Computed values

[hybrid DFT (HSE06)] BaPb(CO3)2 (space group Pmn2_1, #31): calculated lowest direct bandgap = 5.51 eV
[DFT (PBE)] KMgAlF6 (space group Imma, #74): heat of formation = -3.41 eV per atom
[hybrid DFT (HSE06)] KSi2O3F3 (space group F-43m, #216): calculated lowest direct bandgap = 7.30 eV
[PBEsol+DMFT at 600 K, paramagnetic] pyrite-type MnSe2, double counting: following, kelvin: 600: DMFT band gap in the paramagnetic phase = 1.3 eV, largest long-lived local moment of the paramagnet along a single axis from dynamical mean-field theory = 4.7 Bohr magnetons, largest DMFT instantaneous local moment m_inst along the spin quantisation axis = 4.77 Bohr magnetons
[DFT (r2SCAN)] K2Ba4Nb2O9(O2) (space group P1, #1), without spin polarization: crystal density = 4.99 g/cm^3, atomisation energy per atom = 5.57 eV per atom
[r2SCAN+rVV10] K2CuInP2 (space group Ibam): crystal density = 3.80 g/cm^3, formation energy with respect to competing phases = 74 meV/atom, atomisation energy per atom = 3.01 eV per atom
[r2SCAN+D4] LaBiOSe2 (space group P21/m): volume per atom = 25.1 A^3/atom
[DFT (PBE)] U4Rh2C3 (space group P4/mmm, #123): crystal density = 13.64 g/cm^3, formation energy with respect to competing phases = 49 meV/atom, atomisation energy per atom = 6.94 eV per atom, DOS(E_F) = 1.83 per eV per atom
[DFT (r2SCAN)] MoAlSi (space group Fdd2, #43): net spin moment = 0.00 μ_B/atom
[DFT (PBE)] Cr4AlB4 (space group Immm, #71): volume per atom = 9.0 A^3/atom
[DFT (r2SCAN)] LiSr2NiH6 (space group Fm-3m, #225): heat of formation = -0.51 eV per atom
[r2SCAN+rVV10] Sb3O2ClF4 (space group P-1, #2): crystal density = 4.61 g/cm^3, formation energy with respect to competing phases = 23 meV/atom, atomisation energy per atom = 3.86 eV per atom